{"compound": "Pb2ZrSiO6", "space_group": "Amm2", "method": "r2SCAN", "calculated density [g/cm³]": 7.782, "⟨d_NN⟩ [angstrom]": 1.918, "unit-cell edge length a [angstrom]": 7.215, "lattice constant b [angstrom]": 5.951, "unit-cell edge length c [angstrom]": 6.259, "average distance from the Pb site to its 5 nearest neighbors [angstrom]": 2.521}
{"compound": "PbAl2TiO6", "space_group": "P4/mmm", "method": "PBEsol", "calculated density [g/cm³]": 6.762, "⟨d_NN⟩ [angstrom]": 1.967, "unit-cell edge length a [angstrom]": 3.670, "unit-cell edge length c [angstrom]": 7.384, "average distance from the Pb site to its 12 nearest neighbors [angstrom]": 2.739}
{"compound": "ZrMnAuIn", "space_group": "P4mm", "method": "PBE", "calculated density [g/cm³]": 9.900, "⟨d_NN⟩ [angstrom]": 2.888, "unit-cell edge length a [angstrom]": 3.467, "unit-cell edge length c [angstrom]": 6.389, "average distance from the Mn site to its 9 nearest neighbors [angstrom]": 2.908}
{"compound": "RuMo4", "space_group": "I4/mmm", "method": "PBE", "calculated density [g/cm³]": 10.28, "⟨d_NN⟩ [angstrom]": 2.706, "unit-cell edge length a [angstrom]": 2.706, "unit-cell edge length c [angstrom]": 21.38, "average distance from the Ru site to its 12 nearest neighbors [angstrom]": 2.715}
{"compound": "HfNbSi2", "space_group": "R-3m", "method": "r2SCAN", "calculated density [g/cm³]": 7.591, "⟨d_NN⟩ [angstrom]": 2.599, "unit-cell edge length a [angstrom]": 3.679, "unit-cell edge length c [angstrom]": 18.34, "average distance from the Nb site to its 6 nearest neighbors [angstrom]": 2.581}
{"compound": "TiVRe", "space_group": "Imma", "method": "PBEsol", "calculated density [g/cm³]": 10.47, "⟨d_NN⟩ [angstrom]": 2.654, "unit-cell edge length a [angstrom]": 4.997, "lattice constant b [angstrom]": 5.090, "unit-cell edge length c [angstrom]": 7.110, "average distance from the Ti site to its 16 nearest neighbors [angstrom]": 2.987}
{"compound": "GaAlAs2", "space_group": "Cm", "method": "PBEsol", "calculated density [g/cm³]": 4.485, "⟨d_NN⟩ [angstrom]": 2.453, "unit-cell edge length a [angstrom]": 14.88, "lattice constant b [angstrom]": 4.002, "unit-cell edge length c [angstrom]": 9.557, "interaxial angle β in the conventional cell [°]": 105.8}
{"compound": "In3Sb2As", "space_group": "I-4m2", "method": "PBE", "calculated density [g/cm³]": 5.374, "⟨d_NN⟩ [angstrom]": 2.790, "unit-cell edge length a [angstrom]": 4.595, "unit-cell edge length c [angstrom]": 19.40, "average distance from the Sb site to its 4 nearest neighbors [angstrom]": 2.851}
{"compound": "Hf4CN3", "space_group": "Pm-3m", "system": "-0.5% biaxial strain in the (001) plane", "method": "r2SCAN", "calculated density [g/cm³]": 13.72, "⟨d_NN⟩ [angstrom]": 2.260, "smallest first-neighbour distance of nitrogen [angstrom]": 2.260, "maximum first-shell bond length around nitrogen [angstrom]": 2.275, "lattice strain perpendicular to the (001) planes [%]": 0.202}
{"compound": "Nb3CP2", "space_group": "P-3m1", "method": "PBEsol", "calculated density [g/cm³]": 6.875, "⟨d_NN⟩ [angstrom]": 2.376, "unit-cell edge length a [angstrom]": 3.320, "unit-cell edge length c [angstrom]": 17.85, "average distance from the P site to its 6 nearest neighbors [angstrom]": 2.533}
{"compound": "ZnPtF6", "space_group": "R-3m", "method": "PBEsol", "calculated density [g/cm³]": 4.412, "⟨d_NN⟩ [angstrom]": 1.971, "unit-cell edge length c [angstrom]": 5.653, "experiment": "ZnPtF6 (LiSbF6 type, R-3): density 6.31 g/cm³ (powder)"}
{"compound": "ZrGeO4 (zirconium orthogermanate)", "space_group": "Cmmm", "method": "PBEsol", "calculated density [g/cm³]": 5.663, "⟨d_NN⟩ [angstrom]": 1.942, "unit-cell edge length a [angstrom]": 6.537, "lattice constant b [angstrom]": 6.679, "unit-cell edge length c [angstrom]": 3.060, "average distance from the Zr site to its 6 nearest neighbors [angstrom]": 2.077}